First-principles data

| crystal | case | theory | remark | result |
|---|---|---|---|---|
| reaction MoO2(acac)2* → MoO2(acac)* + acac* on Mo(110) precovered with 4.6 H per nm² | 1.75 nm² cell, acac: acetylacetonate | rev-vdW-DF2 | this method missed its lab check on clean surfaces' barriers; the barrier may be too high, as the path starts above the reactants' lowest state; only an estimate, as no saddle converged; further bonds break past the saddle | TS energy vs. gas-phase reactant -4.91 eV; ETS(covered) − ETS(clean), both relative to the gas phase 1.04 eV |
| the reaction Al(iPr-amd)(CH3)2* → Al(iPr-amd)(CH3)* + CH3* on Al/Cu-terminated η2-CuAl(001) (axes b < c < a) | iPr-amd: N,N'-diisopropylacetamidinate | RPBE//rev-vdW-DF2 | the top lies below the separated reactants or products | TS energy vs. gas-phase reactant 0.79 eV |
| reaction Ru(Me-amd)2(CO)2* → Ru(Me-amd)(CO)2* + Me-amd* on Al-terminated RuAl(100) precovered with 1.9 Me-amd per nm² | 1.61 nm² cell, Me-amd: N,N'-dimethylacetamidinate | optB88-vdW//rev-vdW-DF2 | the same calculation in rev-vdW-DF2 missed its lab check on clean surfaces' barriers; any barrier to entering the layer is left out; DFT didn't follow the whole path | TS energy vs. gas-phase reactant -1.73 eV |
| elementary step RuOF4* → RuF4* + O* on O-covered Ru(0001) with 9.8 preadsorbed O atoms per nm² | cell cross-section 1.02 nm^2 | rev-vdW-DF2 | this method missed its lab check on clean surfaces' barriers | TS energy vs. gas-phase reactant -1.46 eV; ETS(covered) − ETS(clean), both relative to the gas phase 3.09 eV |
| SiH(CH3)3* → SiH(CH3)2* + CH3* on Ir(111) with 7.8 CH3/nm² preadsorbed | cell cross-section 1.03 nm^2 | RPBE//rev-vdW-DF2 | only an estimate, as no saddle converged | TS energy vs. gas-phase reactant 3.86 eV; ETS(covered) − ETS(clean), both relative to the gas phase 2.15 eV |
| reaction Cu(dmap)2* → Cu(dmap)* + dmap* on Al/Cu-terminated θ-CuAl2(101) | dmap: 1-dimethylamino-2-propoxide | RPBE//rev-vdW-DF2 | it probably has a faster way to split | TS energy vs. gas-phase reactant -2.04 eV |
| reaction Rh(cod)(Cp)* → Rh(cyclo[CH2CH2CHCHCH2CHCHCH])(Cp)* + H* on Rh(211) precovered with 7.3 CO per nm² | 1.78 nm² cell, cod: 1,5-cyclooctadiene | RPBE//rev-vdW-DF2 | the barrier may be far too high, as the path may not begin at the reactant's lowest pose | TS energy vs. gas-phase reactant 3.95 eV; ETS(covered) − ETS(clean), both relative to the gas phase 3.23 eV |
| HI* dissociation step to H* + I* on IrAl(110), Al/Ir termination, 4.9 I per nm² precoverage | cell cross-section 1.02 nm^2 | RPBE//rev-vdW-DF2 | any barrier to entering the layer is left out | TS energy vs. gas-phase reactant 0.40 eV |
| reaction AlH2(Cp)* → AlH(Cp)* + H* on Al-terminated Ni2Al3(10-11) | - | optB88-vdW//rev-vdW-DF2 | the same calculation in rev-vdW-DF2 missed its lab check | TS energy vs. gas-phase reactant -1.84 eV |
| reaction Ni(tmeda)Cl2* → NiCl2* + tmeda* on Al/Ni-terminated NiAl(110) precovered with 3.0 CH3CH(CH2)CH3 per nm² | 1.64 nm² cell, tmeda: tetramethylethylenediamine | rev-vdW-DF2 | this method missed its lab check on clean surfaces' barriers; the path may rise further; any barrier to entering the layer is left out; only an estimate, as no saddle converged | TS energy vs. gas-phase reactant -0.61 eV |
| the reaction Ta(CH3)3Cl2* → Ta(CH2)(CH3)2Cl2* + H* on Si-terminated TaSi2(10-12) precovered with 17.7 Ta per nm² | 1.53 nm² cell | optB88-vdW//rev-vdW-DF2 | the same calculation in rev-vdW-DF2 missed its lab check on clean surfaces' barriers; the layer has a lower arrangement that the search missed | TS energy vs. gas-phase reactant -4.60 eV; ETS(covered) − ETS(clean), both relative to the gas phase -4.04 eV |
| the reaction SiH3F* → SiH2F* + H* on Co/Si-terminated CoSi2(110) | - | RPBE//rev-vdW-DF2 | it probably has a faster way to split; a reactant or product has no intact minimum | TS energy vs. gas-phase reactant 0.56 eV |